First-principles data

Q: What does r²SCAN give for AcAu [Cmcm, #63]?
A: The calculated E_gap is 0.00 eV.

Q: What does r²SCAN give for a (100) slab of AgSe [Cmcm, #63]?
A: The surface energy σ is 0.23 J/m².

Task: estimate the r²SCAN result for LaPt [Cmcm, #63].
Answer: ρ 10.97 g/cc, energy relative to competing phases -77 meV per atom, E_coh per atom 6.08 eV atom⁻¹ and total DOS at the Fermi energy 0.74 per eV per atom

Task: estimate the r²SCAN result for ordered Ba0.25Ca0.75TeO4 [P2, #3].
Answer: energy relative to competing phases 24 meV per atom

Task: estimate the r²SCAN result for Hf3TaIn2B6 [P3m1, #156].
Answer: ρ 10.82 g/cc, E_coh per atom 6.51 eV atom⁻¹ and total DOS at the Fermi energy 0.302 per eV per atom

Q: What does r2SCAN+D4 give for a (11-20) slab of LiTa2S6 [P-31m, #162]?
A: The surface energy σ is 0.22 J/m².

Q: What does r²SCAN give for La2ScPdGa [Cmmm, #65]?
A: The formation enthalpy is -0.58 eV atom⁻¹.

Task: estimate the r²SCAN result for VNi [I4_1/amd, #141].
Answer: total magnetic moment per atom 0.78 μB per atom